Calculated properties

| compound | symmetry | theory | CIELAB lightness L* | CIELAB red-green coordinate a* | CIELAB yellow-blue coordinate b* | C* |
|---|---|---|---|---|---|---|
| orthorhombic Al₃Au₄La₂ | Cmce | DFT-r2SCAN | 83 | 0.00 | 5 | 5 |